First-principles data

| formula | space group | method | formation energy [eV/atom] |
|---|---|---|---|
| Ta4InSnC2 | P-6m2 | DFT (r2SCAN) | -0.41 |
| GdBi2O4F | P4/mmm | DFT (r2SCAN) | -2.30 |
| Rh9Ir2Pt | P4/mmm | DFT (r2SCAN) | -0.02 |
| TaV2Ru3 | P4/mmm | DFT (r2SCAN) | -0.34 |